{"compound": "InAl₅As₃P₃", "space_group": "P3m1", "system": "under 3 GPa", "method": "CHGNet 0.3.0 (machine-learned potential)", "volume [Å³/atom]": 22.0}
{"compound": "Ag₂CuIn", "space_group": "P3m1", "system": "under 8 GPa", "method": "r²SCAN", "volume [Å³/atom]": 16.2}
{"compound": "LiRuSe₃", "space_group": "R-3", "method": "vdW-DF3-opt2", "volume [Å³/atom]": 19.5}
{"compound": "W5MoN6", "space_group": "P3m1", "system": "+1% biaxial strain in the (0001) plane", "method": "PBEsol+DMFT", "largest lasting moment of a d shell in the paramagnet [μB]": 0.152, "largest instantaneous moment of a d shell [μB]": 1.756, "mass enhancement of the quasiparticles": 1.020}
{"compound": "Ga2Al2NP3", "space_group": "P3m1", "method": "HSE06", "computed band gap [eV]": 0.92}
{"compound": "Kr", "space_group": "P63/mmc", "measured": "Kr (solid, Fm-3m): electron mass 0.5 m_e (from Wannier series of methyl iodide impurity, impurity absorption spectra)", "method": "r²SCAN", "electron effective mass [m_e]": 0.53}
{"compound": "Cu₃AgGa₂Al₂Te₈", "space_group": "C2", "method": "PBEsol0", "computed band gap [eV]": 1.63}
{"compound": "ordered Cu₂Si₀.₅Ge₀.₅Te₃", "space_group": "Cm", "system": "(100) in-plane biaxial strain of -0.8%", "method": "r²SCAN", "computed band gap [eV]": 0.00}